O penetration TS at CoSi(100) (Co/Si-terminated), the most weakly bound atom of an adsorbed layer of 10.3 O atoms/nm² (8 per cell), with the others left on the surface, between its most stable site on the surface and that up to 2.15 Å deep by rev-vdW-DF2 (remark: the highest saddle may be that of a move along the surface; the saddle leads to a state with another adatom moved) → height h of O above the top atoms of the bare surface 0.52 Å, nearest O–Si separation 1.78 Å, nearest O–Co separation 2.02 Å, minimum separation between this O and the remaining O adatoms 2.36 Å, net charge on oxygen (Bader partitioning) -1.48 e
saddle point for O migration into the Cu(100) surface, the most weakly bound atom of an adsorbed layer of 5.1 O atoms/nm² (3 per cell), with the others left on the surface, between its most stable site on the surface and that up to 2.15 Å deep by rev-vdW-DF2 → height h of O above the top atoms of the bare surface -0.66 Å, nearest O–Cu separation 1.94 Å, minimum separation between this O and the remaining O adatoms 2.77 Å, net charge on oxygen (Bader partitioning) -1.01 e
transition state for diffusion of O into the Si-terminated C49-TiSi2(021) surface, axes a < c < b, the most weakly bound atom of an adsorbed layer of 9.8 O atoms/nm² (8 per cell), with the others left on the surface, between its most stable site up to 2.37 Å deep and that 2.37 to 4.73 Å deep by rev-vdW-DF2 (remark: the real surface would probably be partly covered by its own adatoms; the layer reconstructs the surface, and other reconstructions may be lower; a whole plane shifted sideways, so it may depend on the slab's size) → height h of O above the top atoms of the bare surface -3.49 Å, nearest O–Si separation 1.73 Å, nearest O–Ti separation 2.01 Å, minimum separation between this O and the remaining O adatoms 4.28 Å, net charge on oxygen (Bader partitioning) -1.67 e
transition state for diffusion of O into the ferromagnetic Co(0001) surface, the most weakly bound atom of an adsorbed layer of 4.2 O atoms/nm² (2 per cell), with the others left on the surface, between its most stable site up to 2.15 Å deep and that 2.15 to 4.3 Å deep by rev-vdW-DF2 → height h of O above the top atoms of the bare surface -1.75 Å, nearest O–Co separation 1.75 Å, minimum separation between this O and the remaining O adatoms 4.84 Å, net charge on oxygen (Bader partitioning) -0.95 e, change in slab magnetic moment -0.8 Bohr magnetons